Computed values

Compound, Symmetry, System, Functional, Remark, Energy relative to the P-43m order [meV/atom]
ScB3N4, "P-43m, No. 215", P-42m order, B3PW91, doubtful: it includes the strain energy of another functional's geometry, -0.001
HgZn3S4, "P-43m, No. 215", P-42m order, DFT (PBEsol), -, -0.001
Au3NbTe4, "P-42m, No. 111", -, B3PW91, doubtful: it includes the strain energy of another functional's geometry, 201.6
Cu3SbS4, Amm2, Imm2 order, hybrid DFT (HSE06), doubtful: it includes the strain energy of another functional's geometry, 106.8